Relaxed structures from a DFT study of the aqueous cleavage of the Hf-N bond of Hf(OH)3-NHHf(OH)3 (a cluster model of the oxidised surface of a nitride of Hf) by HF; 3 further explicit waters

They can include metastable forms and fragments. Learned potentials proposed many of the starting structures.

An intermediate (1 F, 14 H, 2 Hf, 1 N and 9 O atoms, singlet), relaxed in B3LYP-D4 in a continuum of water:
27
pbc="F F F"
O -1.302 -0.996 1.518
Hf -1.49 -0.79 -0.52
O 0.345 -1.556 -1.231
O -2.36 -2.605 -0.841
N -0.162 1.079 -0.185
Hf 1.812 1.349 0.883
O 1.455 3.228 1.47
O 2.18 -0.828 0.34
O 0.532 0.456 2.53
F 3.269 0.957 2.225
O -3.218 0.272 -0.537
O 2.847 1.83 -0.76
O -1.561 -0.165 -2.762
H -1.767 -1.669 2.034
H 0.377 -2.438 -1.625
H -1.891 -3.443 -0.947
H -0.002 1.467 -1.122
H 1.081 3.595 2.281
H 1.475 -1.21 -0.314
H 0.993 0.02 3.263
H -0.803 1.75 0.254
H 2.244 -1.453 1.078
H -3.685 0.715 -1.256
H 3.277 1.255 -1.406
H -0.219 -0.169 2.223
H -1.013 -0.653 -3.398
H -2.413 0.002 -3.196

The products' complex (1 F, 14 H, 2 Hf, 1 N and 9 O atoms, singlet), relaxed in B3LYP-D4 in a continuum of water:
27
pbc="F F F"
O -0.734 -0.014 1.526
Hf -0.978 -1.706 0.029
O -1.025 0.056 -1.352
O 1 -1.763 -0.222
N -3.261 -1.003 0.21
Hf 2.4 1.727 -0.317
O 2.932 0.053 0.696
O 1.016 1.502 -1.84
O 0.789 1.967 0.981
F 3.866 1.539 -1.7
O -1.545 -3.033 -1.364
O -1.291 -2.895 1.614
O 3.2 3.522 0.167
H -0.124 0.785 1.317
H -1.8 0.621 -1.486
H 1.704 -1.175 0.129
H -3.85 -1.796 0.482
H 3.819 -0.327 0.623
H 1.338 1.384 -2.745
H -0.196 0.63 -1.56
H -3.398 -0.283 0.925
H -1.513 -2.984 -2.328
H -1.188 -2.72 2.559
H -0.562 -0.271 2.444
H 0.255 2.774 0.984
H -3.664 -0.634 -0.656
H 2.813 4.045 0.883

The reactants' complex (1 F, 14 H, 2 Hf, 1 N and 9 O atoms, singlet), relaxed in B3LYP-D4 in a continuum of water:
27
pbc="F F F"
O 0.791 -2.074 3.168
Hf 0.742 -0.774 1.679
O 1.55 -2.242 0.213
O 2.258 0.41 1.058
N -1.014 -0.82 0.364
Hf -1.21 0.714 -1.399
O -0.895 -0.762 -2.722
O -3.21 0.608 -1.374
O -1.108 2.429 -2.487
F 1.694 -1.574 -2.14
O 1.091 0.792 -1.373
O -1.021 2.046 0.427
O -0.169 0.824 2.582
H 1.437 -2.213 3.873
H 1.619 -2.001 -0.801
H 2.567 1.158 1.589
H -1.861 -0.69 0.926
H -0.037 -1.233 -2.695
H -3.859 1.249 -1.055
H -0.286 2.905 -2.666
H -1.123 -1.733 -0.089
H 1.431 -0.081 -1.739
H 1.568 0.886 -0.51
H -0.651 2.935 0.316
H -0.855 0.718 3.257
H -0.716 1.69 1.321
H 1.265 -3.166 0.278
